AuLuPtRh (Pmmm) by HSE06 hybrid DFT (remark: without LO-TO splitting) => ω_max(Γ) 168 cm-1
Cd2Se3Te2Zn3 (R3m) by HSE06 hybrid DFT (remark: without LO-TO splitting) => ω_max(Γ) 230 cm-1